Calculated properties

When MgMnTe₂ (space group No. 156) is calculated with GGA-PBE (remark: not the ground state), the max. atomic spin moment ms is 4.351 μB.
We ran GGA-PBEsol on MnHgSSe (space group No. 156) and found that its max. atomic spin moment ms is 4.250 μB.
We ran GGA-PBE on Ca5Ni14B10 (space group Fmmm) and found that its max. atomic spin moment ms is 0.000 μB.
When Eu₅Sn₂As₆ (space group No. 55) is calculated with PBE+U, the max. atomic spin moment ms is 6.730 μB.
We ran GGA-PBEsol on MnSiN₂ (manganese silicon nitride) (space group No. 33) and found that its max. atomic spin moment ms is 3.469 μB.
We ran r²SCAN on Li₄MnO₄ (space group No. 63) and found that its max. atomic spin moment ms is 2.720 μB.
When PaCl₄ (protactinium tetrachloride) (space group No. 141) is calculated with LDA, the max. atomic spin moment ms is 0.981 μB.
When Sr₂CoAu₂O₆ (space group No. 139) is calculated with PBE+U, the max. atomic spin moment ms is 2.390 μB.
We ran r²SCAN on Mn₂NiP₂O₈ (space group No. 14) and found that its max. atomic spin moment ms is 4.570 μB.
We ran GGA-PBEsol on MnS (manganese sulfide) (space group No. 119) (+2% isotropic strain within the (001) plane) and found that its max. atomic spin moment ms is 3.789 μB, its ΔE vs. the undeformed cell is 2.613 meV per atom and its mean in-plane stress (negative in compression) is 1.203 GPa. Experimentally, unstrained MnS (α, Fm-3m) has an ordered moment of 5 μB (for Mn, low temperature, neutron diffraction).
When LaNdCrO₄ (space group No. 107) is calculated with GGA-PBEsol, the max. atomic spin moment ms is 3.339 μB.
When CaMnAsBi (space group No. 139) (+1.5% isotropic strain within the (001) plane) is calculated with r²SCAN, the max. atomic spin moment ms is 3.936 μB.